We ran DFT (r2SCAN) on a Fe atom occupying a Pd lattice site (site 1 of 2) in D022 TaPd3 (I4/mmm) (site fraction 1/27) and found that its average DOS within approximately ±0.4 eV of the Fermi level is 0.382 states/eV per atom, its spin polarisation near the Fermi level is -8.87 %, its net μ_spin per cell is 2.248 Bohr magnetons and its highest spin magnetic moment among all atomic sites is 2.566 Bohr magnetons.
When ZrTi2TaGe2 (P4mm) is calculated with DFT (PBEsol), the average DOS within approximately ±0.4 eV of the Fermi level is 0.690 states/eV per atom, the VRH shear modulus G is 72.23 GPa, the VRH Young's modulus is 188.0 GPa, the C11 is 208.9 GPa, the C12 is 153.9 GPa and the C13 is 96.72 GPa.
When a neutral missing Ir atom (next to 2 Fe, 8 Ir and 2 Pt) in FeIr6Pt (P4/mmm) (supercell size: 32 atoms) is calculated with hybrid DFT (HSE06), the average DOS within approximately ±0.4 eV of the Fermi level is 0.710 states/eV per atom, the spin polarisation near the Fermi level is 7.05 % and the highest spin magnetic moment among all atomic sites is 3.619 Bohr magnetons.
When an In atom occupying a Pb lattice site in La3PbC (R-3m) (site fraction 1/7) is calculated with r2SCAN+SOC, the average DOS within approximately ±0.4 eV of the Fermi level is 0.491 states/eV per atom.
We ran DFT (r2SCAN) on a neutral Ni vacancy (site 4 of 5) in PtPd2Ni5 (Pmm2) (32-atom cell) (remark: doubtful: the cells may be in different spin or electronic states, so their differences needn't come from the stated change) and found that its average DOS within approximately ±0.4 eV of the Fermi level is 1.061 states/eV per atom, its spin polarisation near the Fermi level is -68.80 % and its net μ_spin per cell is 20.1 Bohr magnetons.
We ran r2SCAN+SOC on a Li atom occupying a Pd lattice site (site 1 of 5) in Pd7Ag5 (Pmm2) (site fraction 1/21) and found that its average DOS within approximately ±0.4 eV of the Fermi level is 0.666 states/eV per atom.
When TaNi6Ga (P4/mmm) is calculated with DFT (PBEsol), the average DOS within approximately ±0.4 eV of the Fermi level is 0.406 states/eV per atom.
When YbAl2Ge2 (P-3m1) is calculated with hybrid DFT (HSE06), the average DOS within approximately ±0.4 eV of the Fermi level is 0.113 states/eV per atom.
We ran DFT (LDA) on a neutral Nb antisite on the Ta site (site 2 of 3) in Ta5Nb7 (Cmmm) (supercell size: 24 atoms) and found that its average DOS within approximately ±0.4 eV of the Fermi level is 1.396 states/eV per atom.
When Ge5Si2C (Cmm2) is calculated with hybrid DFT (HSE06) (remark: doubtful), the average DOS within approximately ±0.4 eV of the Fermi level is 0.034 states/eV per atom.
We ran HSEsol on a Si atom occupying a C lattice site in Sc2RuAgC (P4/mmm) (site fraction 1/6) and found that its average DOS within approximately ±0.4 eV of the Fermi level is 0.429 states/eV per atom.
When a neutral Mg antisite on the Sc site in MgY2Sc (P4mm) (supercell size: 32 atoms) is calculated with DFT (PBEsol), the average DOS within approximately ±0.4 eV of the Fermi level is 1.346 states/eV per atom.
When Ta2PtCoCu2Al2 (P-4m2) is calculated with DFT (LDA), the average DOS within approximately ±0.4 eV of the Fermi level is 0.385 states/eV per atom.
We ran r2SCAN+rVV10 on a neutral missing Ni atom (12-fold site) in LaNi6Si4 (P-6m2) (supercell size: 33 atoms) and found that its average DOS within approximately ±0.4 eV of the Fermi level is 0.556 states/eV per atom.
We ran MS-PBEl on Cs2RbNbOF5 (I4mm) (remark: doubtful: a missing or small moment may come from starting with too little spin, or none) and found that its average DOS within approximately ±0.4 eV of the Fermi level is 0.281 states/eV per atom.
We ran DFT (r2SCAN) on TlIn3Ga4C6 (Pm) and found that its average DOS within approximately ±0.4 eV of the Fermi level is 0.059 states/eV per atom.